First-principles data

compound, space group, theory, result
monoclinic Fe2Ca2LiN3, "C2/c, no. 15", r2SCAN, me* at 14° from [101] 0.56 mₑ; me* at 14° from [10−1] 3.0 mₑ; electron effective mass me* along the b direction 4.2 mₑ
monoclinic AgCuCa4, "C2/c, no. 15", r2SCAN, worst-axis resistivity scaling figure of merit ρ0 × λ 27.6 ×10⁻¹⁶ Ω m²
tetragonal ZnCa2SrN, "P4/mmm, no. 123", r2SCAN+rVV10, strontium electric field gradient (Vzz) -17.0 ×10²¹ V/m²; quadrupole asymmetry parameter for strontium 0.00; abs(CQ) for Sr 125 MHz; highest zero-field quadrupole resonance frequency of the Sr nuclei 20.9 MHz; calcium electric field gradient (Vzz) -9.97 ×10²¹ V/m²; quadrupole asymmetry parameter for calcium 0.01
AgF, P63/mmc, r2SCAN, number of electrons in occupied 4d states per Ag atom 9.9; normalized first moment of the occupied Ag 4d projected density of states about the VBM -1.35 eV; number of electrons in occupied 2p states per F atom 5.7; normalized first moment of the occupied F 2p projected density of states about the VBM -3.80 eV